Computed values

Q: What does MS1 give for NiZrSi(100) (#44) (t_film = 9.8 Å) (remark: doubtful: it includes the strain energy of another functional's geometry)?
A: The E_surf is 2.28 J/m^2.

Q: What does PET-MAD-S 1.6 (machine-learned potential) give for HgCdBeTe3(010) (#8) (t_film = 10.9 Å)?
A: The E_surf is 0.24 J/m^2.

Task: estimate the LDA result for ZrSb(010) (#63) (t_film = 15.6 Å) (remark: doubtful: it includes the strain energy of another functional's geometry).
Answer: E_surf 1.15 J/m^2

Q: What does HSE06 give for FeZr2Sc(110) (#62) (t_film = 7.7 Å) (remark: doubtful: it includes the strain energy of another functional's geometry)?
A: The E_surf is 1.74 J/m^2.

Task: estimate the r2SCAN result for TlMgCsTe2(010) (#12) (t_film = 9.4 Å) (remark: doubtful: it includes the strain energy of another functional's geometry).
Answer: E_surf 0.25 J/m^2

Task: estimate the vdW-DF2 result for AlCdCuS3(010) (#8) (t_film = 7.6 Å) (remark: doubtful: it includes the strain energy of another functional's geometry).
Answer: E_surf 0.56 J/m^2

Q: What does HSE06 give for CdMgS2(010) (#33) (t_film = 12.2 Å)?
A: The E_surf is 0.47 J/m^2.

Task: estimate the HSE06 result for GaIn4As4Sb(100) (#44) (t_film = 8.6 Å) (remark: doubtful: it includes the strain energy of another functional's geometry).
Answer: E_surf 0.49 J/m^2

Q: What does HSEsol+SOC give for HfO2(001) (#60) (t_film = 10.4 Å) (remark: doubtful: it includes the strain energy of another functional's geometry)?
A: The E_surf is 1.74 J/m^2.

Q: What does SevenNet-0 (machine-learned potential) give for BiZrY(100) (#139) (t_film = 8.5 Å)?
A: The E_surf is 0.85 J/m^2.

Task: estimate the HSE06 result for IrTi2Si2(100) (#127) (t_film = 9.1 Å) (remark: doubtful: it includes the strain energy of another functional's geometry).
Answer: E_surf 2.45 J/m^2

Task: estimate the HSE06 result for the (110) surface of LaInOSe2 (Aem2) (5.3 Å film).
Answer: E_surf 0.46 J/m^2

Task: estimate the HSE06 result for K2CsBr3(010) (#71) (t_film = 10.3 Å).
Answer: E_surf 0.08 J/m^2

Task: estimate the PBEsol result for V2NbC(010) (#63) (t_film = 13.2 Å).
Answer: E_surf 3.11 J/m^2

Q: What does HSE06 give for Nb4SbSe8(001) (#216) (t_film = 5.3 Å) (remark: doubtful: it includes the strain energy of another functional's geometry)?
A: The E_surf is 0.26 J/m^2.

Task: estimate the LDA result for Mo6Nb(0001) (#166) (t_film = 12.7 Å) (remark: doubtful: it includes the strain energy of another functional's geometry).
Answer: E_surf 3.78 J/m^2

Task: estimate the r2SCAN result for the (110) surface of Pt3Ni5 (P4/mmm) (9.4 Å film).
Answer: E_surf 2.23 J/m^2

Q: What does PBEsol give for InAg3Mg2(11-20) (#164) (t_film = 7.0 Å)?
A: The E_surf is 0.88 J/m^2.

Task: estimate the r2SCAN+rVV10+SOC result for Zn4MgS4Te(11-20) (#160) (t_film = 5.9 Å) (remark: doubtful: it includes the strain energy of another functional's geometry).
Answer: E_surf 0.56 J/m^2

Task: estimate the LDA result for AgLaSeTe(11-20) (#166) (t_film = 9.5 Å) (remark: doubtful: it includes the strain energy of another functional's geometry).
Answer: E_surf 0.53 J/m^2

Q: What does HSE06 give for MoTi4(100) (#11) (t_film = 8.9 Å) (remark: doubtful: it includes the strain energy of another functional's geometry)?
A: The E_surf is 2.25 J/m^2.

Task: estimate the r2SCAN+rVV10 result for the (001) surface of WTiO4 (P21) (15.2 Å film).
Answer: E_surf 1.95 J/m^2

Q: What does HSE06 give for the (11-20) surface of SrSbAsO6 (P312) (7.7 Å film)?
A: The E_surf is 1.06 J/m^2.

Q: What does PBEsol give for Mo8Ta3(100) (#12) (t_film = 11.3 Å)?
A: The E_surf is 3.76 J/m^2.